Formula  Case  Method  Remark  Result
2-atom Ir cluster on hydroxylated α-Al₂O₃(0001), with 15.3 bridging OH per nm²  most stable configuration found, no reaction with the surface  r²SCAN+rVV10  this method missed its lab check  E_b = [n E_adatom/slab − E_cluster/slab − (n − 1) E_slab]/n 1.64 eV; single-atom removal energy, referenced to an isolated adatom on the surface 3.28 eV; formation energy per atom with respect to bulk metal 4.54 eV; binding energy per atom relative to free atoms (positive = bound) 3.04 eV
graphene-supported Ag_4 cluster  most stable configuration found, no reaction with the surface  DFT-PBEsol  the same calculation in r2SCAN+rVV10 missed its lab check; a cluster changed between flat and heaped in this method; the flat form may be barely stable, or a saddle  E_b = [n E_adatom/slab − E_cluster/slab − (n − 1) E_slab]/n 1.35 eV; single-atom removal energy, referenced to an isolated adatom on the surface 1.96 eV; formation energy per atom with respect to bulk metal 1.63 eV; binding energy per atom relative to free atoms (positive = bound) 1.46 eV; energy cost of dividing into two surface-bound clusters with 2 and 2 atoms 1.20 eV
cluster of 3 Au atoms on the bare TiN(100) surface  most stable configuration found, no reaction with the surface  r²SCAN+rVV10  this method missed its lab check; the program warned about an electronic state  E_b = [n E_adatom/slab − E_cluster/slab − (n − 1) E_slab]/n 0.12 eV; single-atom removal energy, referenced to an isolated adatom on the surface 0.29 eV
Al_4/α-cristobalite SiO₂(101), F coverage 4.9 per nm²  most stable configuration found, no reaction with the surface  r²SCAN+rVV10  this method missed its lab check; rests on an intact structure that is metastable against reacting with the surface  E_b = [n E_adatom/slab − E_cluster/slab − (n − 1) E_slab]/n 1.48 eV; single-atom removal energy, referenced to an isolated adatom on the surface 2.09 eV; formation energy per atom with respect to bulk metal 2.02 eV; binding energy per atom relative to free atoms (positive = bound) 1.72 eV; energy cost of dividing into two surface-bound clusters with 2 and 2 atoms 3.00 eV
Ir 3-atom cluster on dimerized Si(100)-(2×1) carrying a single Cl on every dimer atom  lowest energy found, reactions with the surface allowed  rev-vdW-DF2  the same calculation in r2SCAN+rVV10 missed its lab check; an atom lies within the surface; may include a change of the surface itself; includes the cost of raising sunken adatoms to the surface; it reacts with the surface, and a lower structure may well be missing  E_b = [n E_adatom/slab − E_cluster/slab − (n − 1) E_slab]/n 0.51 eV
Pt_4 on clean distorted-cubic TaN(100)  most stable configuration found, no reaction with the surface  r²SCAN+rVV10  this method missed its lab check; rests on an intact structure that is metastable against reacting with the surface; the program warned about an electronic state; the slab's magnetism may be an artefact; a soft, vacancy-free slab, unlike the real crystal  E_b = [n E_adatom/slab − E_cluster/slab − (n − 1) E_slab]/n 0.61 eV; single-atom removal energy, referenced to an isolated adatom on the surface 0.79 eV
Pt2 cluster on defective freestanding 1L-MoS₂, with 1 of every 16 top-face S atoms missing  most stable configuration found, no reaction with the surface  rev-vdW-DF2  the same calculation in r2SCAN+rVV10 missed its lab check; each separated part has a vacancy of its own; a much lower form may have been missed; the flat form isn't level  E_b = [n E_adatom/slab − E_cluster/slab − (n − 1) E_slab]/n -1.15 eV; single-atom removal energy, referenced to an isolated adatom on the surface -2.29 eV
a 2-atom W cluster on Ru(0001), with a quarter layer of O in hcp hollows (2×2)  lowest form found, including any reaction with the surface  RPBE  the same calculation in r2SCAN+rVV10 missed its lab check; it reacts with the surface, and a lower structure may well be missing  E_b = [n E_adatom/slab − E_cluster/slab − (n − 1) E_slab]/n 0.52 eV; formation energy per atom with respect to bulk metal -0.45 eV; binding energy per atom relative to free atoms (positive = bound) 8.11 eV
a 6-atom Ru cluster on bare GaN(10-10)  lowest form found, unreacted with the surface  r²SCAN+rVV10  this method missed its lab check; a larger cell may hold a lower, longer shape; the flat form isn't level  E_b = [n E_adatom/slab − E_cluster/slab − (n − 1) E_slab]/n 1.73 eV; single-atom removal energy, referenced to an isolated adatom on the surface 2.49 eV; formation energy per atom with respect to bulk metal 1.96 eV; binding energy per atom relative to free atoms (positive = bound) 4.71 eV; energy cost of dividing into two surface-bound clusters with 4 and 2 atoms 2.64 eV; energy cost of dividing into two surface-bound clusters with 3 and 3 atoms 3.38 eV
3-atom Mo cluster on β-Si3N4(0001) with 6.0 Si-H and 6.0 NH per nm²  lowest energy found, reactions with the surface allowed  DFT-PBEsol  the same calculation in r2SCAN+rVV10 missed its lab check; it reacts with the surface, and a lower structure may well be missing  E_b = [n E_adatom/slab − E_cluster/slab − (n − 1) E_slab]/n 3.16 eV; formation energy per atom with respect to bulk metal 2.59 eV; binding energy per atom relative to free atoms (positive = bound) 4.52 eV
Sn2 cluster adsorbed on monolayer WSe₂  most stable configuration found, no reaction with the surface  DFT-PBEsol  the same calculation in r2SCAN+rVV10 missed its lab check  E_b = [n E_adatom/slab − E_cluster/slab − (n − 1) E_slab]/n 0.99 eV; single-atom removal energy, referenced to an isolated adatom on the surface 1.97 eV
a 2-atom Ir cluster on bare TiC(100)  lowest form found, unreacted with the surface  r²SCAN+rVV10  this method missed its lab check  E_b = [n E_adatom/slab − E_cluster/slab − (n − 1) E_slab]/n 0.53 eV; single-atom removal energy, referenced to an isolated adatom on the surface 1.07 eV; formation energy per atom with respect to bulk metal 1.97 eV; binding energy per atom relative to free atoms (positive = bound) 5.61 eV
cluster of 5 Ni atoms on the bare ZrN(100) surface  most stable configuration found, no reaction with the surface  r²SCAN+rVV10  this method missed its lab check  E_b = [n E_adatom/slab − E_cluster/slab − (n − 1) E_slab]/n 0.67 eV; single-atom removal energy, referenced to an isolated adatom on the surface 1.18 eV; formation energy per atom with respect to bulk metal 0.86 eV; binding energy per atom relative to free atoms (positive = bound) 3.99 eV; energy cost of dividing into two surface-bound clusters with 3 and 2 atoms 1.31 eV
cluster of 5 W atoms on Al(111)  most stable configuration found, no reaction with the surface  DFT-PBEsol  the same calculation in r2SCAN+rVV10 missed its lab check; rests on an intact structure that is metastable against reacting with the surface  E_b = [n E_adatom/slab − E_cluster/slab − (n − 1) E_slab]/n 2.08 eV; single-atom removal energy, referenced to an isolated adatom on the surface 2.66 eV; formation energy per atom with respect to bulk metal 2.40 eV; binding energy per atom relative to free atoms (positive = bound) 6.74 eV
a 2-atom Mo cluster on Si0.5Ge0.5(100)-(2×1), with one H on each dimer atom  lowest form found, including any reaction with the surface  HSE06+D3(BJ)//r²SCAN+rVV10  the same calculation in r2SCAN+rVV10 missed its lab check; an atom lies within the surface; includes the cost of raising sunken adatoms to the surface; it reacts with the surface, and a lower structure may well be missing; the program warned about an electronic state  E_b = [n E_adatom/slab − E_cluster/slab − (n − 1) E_slab]/n 1.10 eV
1T-PtSe₂-monolayer-supported Co4 cluster  most stable configuration found, no reaction with the surface  HSE06+D3(BJ)//r²SCAN+rVV10  the same calculation in r2SCAN+rVV10 missed its lab check; rests on an intact structure that is metastable against reacting with the surface; the program warned about an electronic state; the flat form isn't level  E_b = [n E_adatom/slab − E_cluster/slab − (n − 1) E_slab]/n 0.40 eV